Relaxed structures from a DFT study of Li on Zn's site at the S core of the 30° Shockley partial in ZnS (F-43m)

They can include metastable forms and reference structures, such as a clean host or a free molecule. Learned potentials proposed many of the starting structures, and made any amorphous part.

The defect in the dipole's cell (LiS288Zn287, charge +2, net moment 1 μB), relaxed in r2SCAN:
576
Lattice="20.4859 -18.6917 0.9476 19.2474 18.6917 -1.1336 0 0 15.2456" pbc="T T T"
Zn 12.665 9.682 -0.471
Zn 25.893 9.753 -0.529
S 12.691 12.042 -0.465
S 25.893 12.074 -0.495
S 21.547 5.833 -0.364
Zn 17.098 6.58 -0.366
Zn 23.726 6.633 -0.425
S 17.096 8.92 -0.402
S 23.708 8.957 -0.445
Zn 19.293 9.705 -0.397
S 19.31 12.041 -0.38
Zn 14.908 12.798 -0.394
Zn 21.506 12.835 -0.408
Zn 21.61 3.507 -0.276
S 21.548 15.169 -0.343
Zn 17.179 15.935 -0.308
S 24.022 -0.399 -0.071
Zn 19.619 0.393 -0.064
Zn 26.153 0.442 -0.104
S 17.444 -0.404 -0.018
Zn 13.208 0.404 -0.025
S 22.008 -3.501 0.099
Zn 17.593 -2.729 0.123
Zn 24.203 -2.737 0.116
S 15.411 -3.531 0.227
S 28.75 -3.438 0.218
Zn 15.459 -5.859 0.275
Zn 28.738 -5.824 0.303
Zn 11.052 -2.893 0.313
S 13.27 -6.655 0.42
Zn 8.844 -5.87 0.544
Zn 30.992 -2.775 0.536
S 8.85 -3.539 0.6
S 35.445 -3.545 0.622
Zn 4.493 -2.718 0.742
S 37.783 -0.414 0.749
Zn 8.918 0.453 0.653
S 31.181 -0.396 0.806
Zn 35.612 0.382 0.797
S 4.592 -0.385 0.873
Zn 2.416 0.413 0.919
S 35.748 2.712 0.981
S 9.339 2.687 1.096
Zn 4.809 3.532 1.073
Zn 31.468 3.6 1.111
S 31.445 5.897 1.182
Zn 7.11 6.62 1.206
Zn 29.255 0.628 1.319
S 29.253 2.874 1.347
Zn 11.633 3.389 1.423
S 11.555 5.752 1.39
Zn 27.017 6.687 1.353
S 13.77 8.9 1.446
S 27.011 8.996 1.365
Zn 24.803 12.86 1.424
S 18.234 5.817 1.548
S 24.85 5.86 1.477
Zn 13.763 6.543 1.478
Zn 20.424 6.606 1.539
S 20.408 8.937 1.508
Zn 15.976 9.678 1.499
Zn 22.598 9.733 1.466
S 16.004 12.025 1.513
S 22.611 12.063 1.488
Zn 18.21 12.811 1.529
S 16.13 2.697 1.634
S 22.733 2.72 1.639
Zn 18.315 3.486 1.647
Zn 24.884 3.544 1.556
S 18.261 15.151 1.592
Zn 20.465 15.955 1.572
S 20.738 -0.402 1.845
S 27.322 -0.381 1.83
Zn 22.902 0.398 1.821
Zn 16.291 0.382 1.862
S 23.078 -15.947 2.013
S 18.698 -3.513 2.031
S 25.356 -3.484 2.04
Zn 20.885 -2.732 1.998
S 14.089 -0.433 1.956
Zn 18.708 -15.177 2.052
S 18.764 -12.846 2.126
S 25.37 -12.825 2.097
Zn 20.971 -12.055 2.09
S 20.987 -9.719 2.119
Zn 23.194 -8.943 2.115
S 23.186 -6.599 2.091
Zn 18.759 -5.844 2.103
Zn 25.391 -5.838 2.123
Zn 14.285 -2.753 2.117
Zn 27.566 -2.75 2.086
Zn 14.412 -12.052 2.216
S 27.617 -9.72 2.174
Zn 16.594 -8.953 2.176
S 16.566 -6.627 2.174
S 29.848 -6.599 2.228
S 14.397 -9.739 2.267
Zn 29.834 -8.968 2.273
Zn 12.139 -5.838 2.306
S 12.081 -3.493 2.298
Zn 9.968 -8.939 2.391
S 9.949 -6.62 2.439
Zn 32.075 -5.881 2.383
S 32.114 -3.517 2.445
Zn 34.355 -2.772 2.531
Zn 7.802 -2.722 2.544
S 5.601 -3.501 2.622
S 7.979 -0.387 2.627
S 34.491 -0.423 2.693
Zn 5.766 0.412 2.742
Zn 32.359 0.427 2.734
Zn 38.879 0.391 2.667
S 1.323 -0.399 2.809
Zn 34.698 3.522 2.898
S 5.95 2.739 2.958
S 32.483 2.739 3.001
Zn 8.194 3.486 3.002
S 8.219 5.828 3.113
Zn 30.346 6.675 3.101
S 28.139 5.929 3.247
S 10.453 8.921 3.242
Zn 28.116 3.64 3.265
Zn 10.45 6.558 3.274
Zn 12.667 9.68 3.342
Zn 25.892 9.752 3.281
S 12.69 12.037 3.346
S 25.888 12.07 3.319
S 12.75 2.652 3.425
S 14.898 5.794 3.408
S 21.548 5.832 3.447
Zn 17.101 6.576 3.445
Zn 23.726 6.633 3.386
S 17.093 8.916 3.409
S 23.707 8.955 3.366
Zn 19.292 9.704 3.413
S 19.313 12.042 3.43
Zn 14.908 12.797 3.418
Zn 21.51 12.838 3.401
S 26.005 2.749 3.468
Zn 14.959 3.458 3.503
Zn 21.617 3.507 3.538
S 21.561 15.172 3.462
Zn 17.178 15.933 3.506
S 19.444 2.71 3.565
S 24.022 -0.399 3.744
Zn 19.614 0.387 3.729
Zn 26.153 0.443 3.709
S 17.44 -0.41 3.756
Zn 21.989 -15.164 3.922
S 22.007 -3.501 3.915
Zn 17.574 -2.734 3.925
Zn 24.202 -2.737 3.929
Zn 13.022 0.377 3.89
S 19.781 -15.967 3.951
S 22.061 -12.83 3.992
Zn 17.683 -12.059 4.04
Zn 24.272 -12.046 4
S 24.301 -9.705 4.024
Zn 19.886 -8.947 4.028
S 19.865 -6.613 4.012
S 26.524 -6.584 4.039
Zn 22.064 -5.84 3.992
S 15.39 -3.528 4.014
S 28.75 -3.438 4.029
S 15.478 -12.847 4.114
S 17.684 -9.729 4.079
Zn 26.515 -8.942 4.071
Zn 15.452 -5.854 4.078
Zn 28.737 -5.823 4.116
Zn 13.285 -8.958 4.169
S 13.259 -6.639 4.182
S 11.077 -9.707 4.282
Zn 11.023 -2.819 4.295
Zn 30.992 -2.775 4.347
Zn 8.838 -5.87 4.364
S 8.831 -3.552 4.438
S 35.444 -3.547 4.434
Zn 4.51 -2.711 4.541
S 11.025 -0.548 4.613
S 4.63 -0.376 4.63
S 31.181 -0.397 4.617
S 37.782 -0.417 4.567
Zn 8.953 0.432 4.627
Zn 35.611 0.379 4.612
Zn 2.443 0.411 4.702
S 35.748 2.709 4.791
S 9.294 2.724 4.943
Zn 4.832 3.527 4.864
Zn 31.47 3.605 4.922
S 31.444 5.903 4.993
Zn 7.115 6.614 5.017
Zn 29.257 0.632 5.13
S 29.254 2.878 5.158
S 11.551 5.768 5.212
Zn 27.014 6.681 5.165
S 27.005 8.989 5.176
Zn 24.795 12.854 5.235
Zn 11.562 3.409 5.264
S 24.846 5.857 5.289
Zn 13.764 6.551 5.302
S 13.772 8.904 5.259
S 20.406 8.937 5.319
Zn 15.979 9.68 5.312
Zn 22.596 9.73 5.277
S 16.007 12.027 5.324
S 22.604 12.059 5.3
Zn 18.214 12.813 5.34
S 16.122 2.705 5.431
Zn 24.883 3.541 5.369
S 18.235 5.822 5.36
Zn 20.426 6.606 5.35
S 18.27 15.154 5.402
Zn 20.478 15.959 5.379
S 22.732 2.717 5.453
Zn 18.31 3.494 5.452
S 27.325 -0.379 5.641
Zn 22.889 0.394 5.632
S 20.72 -0.4 5.656
Zn 16.381 0.391 5.666
S 23.095 -15.948 5.813
S 18.681 -3.508 5.84
Zn 20.873 -2.73 5.808
S 14.238 -0.428 5.754
Zn 18.707 -15.178 5.864
S 18.765 -12.848 5.937
S 25.376 -12.827 5.899
Zn 20.97 -12.055 5.902
S 20.989 -9.72 5.93
Zn 23.194 -8.941 5.928
S 23.187 -6.599 5.902
Zn 18.75 -5.839 5.915
Zn 25.392 -5.837 5.934
S 25.358 -3.483 5.851
Zn 14.301 -2.75 5.931
Zn 27.567 -2.748 5.897
Zn 14.407 -12.031 6.027
S 27.619 -9.725 5.981
Zn 16.586 -8.944 5.988
S 16.552 -6.617 5.985
S 29.849 -6.608 6.036
S 14.382 -9.713 6.076
Zn 29.838 -8.978 6.083
Zn 12.168 -5.938 6.121
S 12.163 -3.641 6.133
Zn 9.96 -8.954 6.202
S 9.95 -6.641 6.25
Zn 32.074 -5.884 6.195
S 32.113 -3.52 6.255
Zn 34.353 -2.774 6.342
S 5.576 -3.511 6.436
Zn 7.765 -2.711 6.356
S 7.813 -0.382 6.482
S 34.487 -0.425 6.505
Zn 32.357 0.428 6.545
Zn 38.901 0.387 6.475
S 1.354 -0.393 6.61
Zn 5.667 0.436 6.569
Zn 34.698 3.521 6.706
S 32.483 2.738 6.811
S 5.921 2.756 6.776
Zn 8.168 3.503 6.847
S 8.211 5.842 6.935
Zn 30.347 6.676 6.914
Zn 28.117 3.64 7.077
S 28.14 5.929 7.059
Zn 10.447 6.558 7.111
S 10.452 8.923 7.055
Zn 25.891 9.752 7.092
S 25.889 12.071 7.129
S 12.758 2.675 7.208
S 14.901 5.805 7.222
Zn 23.724 6.632 7.198
S 17.094 8.92 7.222
S 23.707 8.955 7.177
Zn 12.667 9.679 7.16
Zn 19.293 9.705 7.226
S 12.691 12.037 7.157
S 19.312 12.042 7.242
Zn 14.908 12.796 7.23
Zn 21.508 12.837 7.213
S 26.006 2.749 7.279
Zn 14.961 3.47 7.309
Zn 21.61 3.506 7.349
S 21.546 5.832 7.259
Zn 17.103 6.581 7.261
S 21.558 15.172 7.277
Zn 17.18 15.934 7.313
S 19.434 2.711 7.373
S 24.023 -0.4 7.55
Zn 26.153 0.443 7.518
S 11.014 -0.555 7.622
S 17.438 -0.404 7.604
Zn 13.098 0.394 7.61
Zn 19.613 0.389 7.557
Zn 21.995 -15.168 7.722
S 22.008 -3.502 7.72
Zn 17.575 -2.729 7.746
Zn 24.203 -2.738 7.738
S 19.786 -15.969 7.758
S 22.064 -12.833 7.801
Zn 17.684 -12.06 7.849
Zn 24.277 -12.051 7.807
S 24.302 -9.708 7.833
Zn 19.887 -8.948 7.837
S 19.866 -6.614 7.816
S 26.524 -6.584 7.848
Zn 22.065 -5.841 7.802
S 15.39 -3.52 7.848
S 28.75 -3.437 7.838
S 15.478 -12.848 7.916
S 17.686 -9.732 7.882
Zn 26.515 -8.942 7.879
Zn 15.449 -5.847 7.898
Zn 28.737 -5.823 7.923
Zn 13.284 -8.951 8.002
S 13.256 -6.631 8.046
Zn 11.032 -2.814 8.004
S 11.077 -9.706 8.097
Zn 8.839 -5.868 8.163
S 8.84 -3.55 8.23
S 35.445 -3.547 8.244
Zn 30.992 -2.775 8.158
Zn 9.036 0.424 8.349
Zn 4.507 -2.716 8.357
S 31.181 -0.396 8.428
S 37.784 -0.415 8.369
Zn 35.613 0.381 8.418
S 4.624 -0.382 8.482
Zn 2.441 0.409 8.534
S 35.749 2.712 8.601
Zn 4.805 3.533 8.677
Zn 31.469 3.6 8.734
S 9.304 2.708 8.75
S 31.445 5.897 8.804
Zn 7.109 6.627 8.839
Zn 29.255 0.628 8.942
S 29.253 2.874 8.97
S 11.55 5.753 9.028
Zn 27.017 6.687 8.975
S 27.011 8.996 8.987
Zn 24.799 12.858 9.045
Zn 11.583 3.377 9.094
S 24.85 5.86 9.1
Zn 13.755 6.543 9.123
S 13.769 8.9 9.073
S 20.405 8.935 9.13
Zn 15.975 9.677 9.126
Zn 22.595 9.731 9.088
S 16.004 12.025 9.136
S 22.608 12.061 9.112
S 16.102 2.699 9.24
Zn 24.885 3.544 9.179
S 18.23 5.815 9.173
Zn 20.42 6.603 9.163
Zn 18.21 12.811 9.151
S 18.262 15.151 9.213
Zn 20.466 15.955 9.189
S 22.734 2.719 9.262
Zn 18.293 3.483 9.263
Zn 22.905 0.398 9.442
S 20.742 -0.403 9.463
S 27.322 -0.381 9.452
Zn 16.289 0.384 9.482
S 23.077 -15.949 9.626
S 18.7 -3.516 9.645
Zn 20.886 -2.733 9.617
S 14.095 -0.419 9.597
Zn 18.71 -15.178 9.672
S 18.765 -12.847 9.747
S 25.371 -12.823 9.714
Zn 20.972 -12.056 9.711
S 20.989 -9.72 9.741
Zn 23.195 -8.943 9.738
S 23.187 -6.6 9.713
Zn 18.761 -5.846 9.723
Zn 25.392 -5.839 9.745
S 25.356 -3.484 9.662
Zn 14.279 -2.734 9.745
Zn 27.566 -2.75 9.708
Zn 14.412 -12.053 9.835
S 27.617 -9.713 9.792
Zn 16.596 -8.956 9.795
S 16.568 -6.632 9.787
S 29.848 -6.597 9.844
S 14.397 -9.74 9.88
Zn 29.835 -8.965 9.892
Zn 12.135 -5.826 9.945
Zn 9.968 -8.939 10.013
Zn 32.076 -5.88 10.006
S 12.074 -3.477 9.983
S 9.948 -6.62 10.062
S 32.114 -3.516 10.066
S 5.594 -3.504 10.25
Zn 34.355 -2.772 10.152
Zn 7.796 -2.735 10.158
S 7.985 -0.403 10.287
S 34.492 -0.422 10.314
Zn 38.883 0.391 10.285
S 1.327 -0.398 10.419
Zn 5.771 0.414 10.37
Zn 32.36 0.427 10.356
Zn 34.7 3.52 10.519
S 5.905 2.74 10.569
S 32.485 2.738 10.623
Zn 8.142 3.498 10.648
S 8.215 5.844 10.736
Zn 30.345 6.671 10.723
Zn 28.116 3.638 10.888
S 28.138 5.927 10.87
Zn 10.46 6.571 10.936
S 10.448 8.942 10.857
Zn 25.89 9.748 10.902
S 25.885 12.067 10.943
S 12.712 2.639 11.041
S 14.891 5.787 11.036
Zn 23.725 6.631 11.008
S 17.092 8.912 11.033
S 23.706 8.954 10.988
Zn 12.664 9.684 10.973
Zn 19.289 9.701 11.036
S 12.691 12.043 10.968
Zn 14.908 12.799 11.042
Zn 21.505 12.835 11.023
S 26.005 2.748 11.09
Zn 14.894 3.442 11.113
S 21.547 5.832 11.069
Zn 17.088 6.569 11.071
S 19.309 12.039 11.053
S 21.55 15.17 11.085
Zn 17.179 15.935 11.126
S 19.437 2.711 11.178
Zn 21.611 3.507 11.157
Zn 19.626 0.39 11.348
Zn 26.153 0.442 11.332
S 17.456 -0.411 11.37
S 24.023 -0.4 11.366
Zn 21.991 -15.166 11.539
S 22.009 -3.502 11.536
Zn 17.591 -2.735 11.542
S 19.782 -15.968 11.572
S 22.063 -12.832 11.613
Zn 24.275 -12.049 11.622
S 24.303 -9.706 11.647
S 19.866 -6.614 11.633
Zn 22.066 -5.841 11.615
S 15.413 -3.545 11.619
Zn 24.204 -2.738 11.551
Zn 13.144 0.462 11.561
S 15.479 -12.849 11.733
Zn 17.685 -12.061 11.662
S 17.686 -9.732 11.698
Zn 19.888 -8.949 11.65
Zn 26.518 -8.942 11.696
S 26.525 -6.584 11.662
Zn 15.463 -5.87 11.695
Zn 28.739 -5.823 11.736
S 28.751 -3.437 11.65
Zn 13.289 -8.978 11.786
S 13.271 -6.661 11.798
S 11.076 -9.711 11.904
Zn 8.836 -5.881 11.984
Zn 11.017 -2.873 11.981
Zn 30.992 -2.775 11.97
S 8.821 -3.557 12.07
S 35.445 -3.544 12.056
Zn 4.496 -2.713 12.161
S 4.612 -0.378 12.25
S 31.182 -0.396 12.239
S 37.784 -0.415 12.185
Zn 35.613 0.38 12.233
Zn 2.429 0.412 12.321
Zn 8.815 0.463 12.29
S 35.749 2.71 12.414
S 9.2 2.693 12.529
Zn 4.818 3.526 12.487
Zn 31.47 3.602 12.545
S 31.444 5.9 12.615
Zn 7.118 6.614 12.641
S 10.957 -0.556 12.707
Zn 29.256 0.63 12.753
S 29.254 2.876 12.781
S 11.548 5.802 12.823
Zn 27.013 6.679 12.787
S 27.003 8.987 12.799
Li 11.513 3.394 12.94
S 24.845 5.856 12.912
Zn 13.722 6.554 12.918
S 13.78 8.917 12.881
S 20.404 8.935 12.941
Zn 15.981 9.685 12.934
Zn 22.594 9.725 12.899
S 16.01 12.032 12.947
S 22.597 12.053 12.923
Zn 24.785 12.84 12.858
S 16.118 2.706 13.042
Zn 24.881 3.541 12.991
S 18.234 5.821 12.982
Zn 20.423 6.604 12.973
Zn 18.214 12.815 12.963
S 18.267 15.156 13.026
Zn 20.472 15.96 13.003
S 22.73 2.717 13.073
Zn 18.302 3.494 13.067
S 20.723 -0.399 13.279
S 27.325 -0.38 13.264
Zn 16.423 0.408 13.279
Zn 22.892 0.395 13.254
S 23.081 -15.949 13.439
Zn 20.88 -2.729 13.43
S 14.287 -0.464 13.359
Zn 18.709 -15.178 13.486
S 25.374 -12.828 13.524
Zn 20.972 -12.056 13.525
S 23.188 -6.6 13.525
Zn 18.755 -5.841 13.536
S 18.689 -3.509 13.461
S 25.358 -3.484 13.474
Zn 14.355 -2.787 13.539
Zn 27.568 -2.75 13.52
S 18.765 -12.847 13.56
Zn 14.41 -12.041 13.648
S 20.99 -9.72 13.553
S 27.62 -9.722 13.607
Zn 16.59 -8.952 13.609
Zn 23.196 -8.944 13.551
S 16.559 -6.624 13.606
Zn 25.393 -5.838 13.557
S 14.386 -9.724 13.696
Zn 29.841 -8.972 13.704
S 29.848 -6.6 13.659
Zn 12.178 -6.002 13.738
S 12.219 -3.698 13.743
Zn 9.959 -8.963 13.825
Zn 32.075 -5.881 13.817
S 9.949 -6.647 13.872
S 32.113 -3.516 13.878
Zn 7.728 -2.755 13.984
Zn 34.354 -2.772 13.965
S 5.547 -3.526 14.062
S 7.724 -0.424 14.124
S 34.489 -0.423 14.127
Zn 38.894 0.389 14.097
S 1.346 -0.392 14.234
Zn 5.594 0.45 14.202
Zn 32.358 0.427 14.167
Zn 34.698 3.521 14.329
S 32.483 2.738 14.434
S 5.895 2.755 14.411
Zn 8.156 3.498 14.419
Zn 30.346 6.672 14.537
S 8.212 5.835 14.559
Zn 28.116 3.638 14.699
S 28.138 5.928 14.682
Zn 10.46 6.57 14.682
S 10.448 8.94 14.684
S 11.051 -0.579 14.826
S 14.905 5.801 14.834
S 12.836 2.621 14.884
S 26.005 2.748 14.901
Zn 14.979 3.464 14.948
S 19.435 2.713 14.992
S 19.784 -15.968 15.385
Zn 21.994 -15.167 15.352
S 22.064 -12.832 15.426
Zn 24.278 -12.054 15.431
S 19.866 -6.613 15.442
Zn 22.065 -5.84 15.425
S 15.478 -12.848 15.542
Zn 17.684 -12.06 15.473
S 17.685 -9.731 15.508
S 24.304 -9.71 15.458
Zn 19.887 -8.948 15.46
Zn 26.518 -8.944 15.504
S 26.524 -6.585 15.474
Zn 13.29 -8.973 15.625
S 11.077 -9.71 15.72
